Computed values

When In2HoO4Cl (space group No. 123) (on the lattice of HoBi2O4Cl) is calculated with DFT-HSE06, the net magnetization is 0.5 μB per atom. When Cu3Co2Mo3 (space group No. 155) (on the lattice of Mo3Rh2Cu3) is calculated with MACE-MPA-0 (machine-learned potential), the arithmetic mean of the Voigt and Reuss shear moduli is 55.76 GPa, the Young's modulus (Voigt–Reuss–Hill average) is 146.1 GPa, the stiffness matrix element C11 is 186.2 GPa, the stiffness matrix element C12 is 79.78 GPa, the stiffness matrix element C13 is 99.50 GPa and the stiffness matrix element C33 is 236.8 GPa. We ran DFT (LDA) on CdSiCl6 (space group No. 148) (remark: doubtful: it includes the strain energy of another functional's geometry) and found that its E_form is -1.3 eV atom⁻¹. We ran DFT-PBEsol on CuIn2PSe2 (space group I-4m2) and found that its E_form is -0.3 eV atom⁻¹. When GaAu2Se3 (space group No. 9) (on the lattice of Au2GaTe3) is calculated with DFT-HSE06, the electronic density of states near the Fermi level (within about 0.4 eV) is 0.376 states/eV per atom. When TlNa2PS4 (space group No. 121) is calculated with DFT-HSE06, the a-axis lattice constant is 7.054 Å, the c is 8.148 Å, the calculated density is 3.355 g/cm³ and the average distance from each atom to its closest neighbor is 2.390 Å. When Rh3W (space group No. 221) is calculated with RPA@r²SCAN, the relative energy vs. the P63/mmc polymorph is 81.45 meV atom⁻¹. We ran DFT-r2SCAN on NiPdGe2 (space group No. 11) and found that its a-axis lattice constant is 5.544 Å, its b lattice parameter is 3.517 Å, its c is 6.051 Å, its calculated density is 8.737 g/cm³, its average distance from each atom to its closest neighbor is 2.393 Å and its conventional unit cell angle β is 90.22 deg. When ordered VRhGa0.5Al0.5 (space group No. 187) is calculated with RPA@r²SCAN, the E_form is -0.6 eV atom⁻¹. We ran HSE12 on ordered Sn1.75Si0.25C (space group No. 156) and found that its calculated bandgap is 0.0 eV. We ran DFT-HSE06 on ordered Sr0.25Ca0.75Po (space group No. 221) (+1% biaxial strain in the (110) plane) and found that its calculated lowest direct bandgap is 2.135 eV, its median ħω of optical transitions is 5.137 eV, its energy difference ΔE with respect to the unstrained lattice is 2.504 meV atom⁻¹ and its average in-plane normal stress (+ tensile, − compressive) is 0.580 GPa. We ran PBEsol+SOC on RhFeBaO6 (space group No. 149) (at 4.5 GPa) (remark: doubtful) and found that its net magnetization is 0.1 μB per atom.